Simulation summary

Formula & Symmetry & Theory & Magnetic moment [μB/atom] \\
\hline
HfV$_{26}$C$_{27}$ & Fm$\bar{3}$m, #225 & r2SCAN & 0.00 \\
Co3Ga4 & Amm2 & r2SCAN & 0.00 \\
InGa$_{3}$S$_{5}$ & P2$_{1}$, #4 & r2SCAN+rVV10 & 0.00 \\
B2 Ge1 Ta4 W1 & I4/mcm & r2SCAN & 0.00 \\
ordered Hg$_{0.8}$Cd$_{0.2}$S & P3m1, #156 & r2SCAN+rVV10 & 0.00 \\
Mn$_{3}$Li$_{2}$RbSbAs$_{2}$ & P4/nmm & r2SCAN & 0.00 \\
ThMn$_{7}$Pt$_{24}$ & Pm$\bar{3}$m, #221 & r2SCAN & 1.03 \\
YMg$_{3}$N$_{3}$ & P$\bar{3}$1m, #162 & r2SCAN & 0.00 \\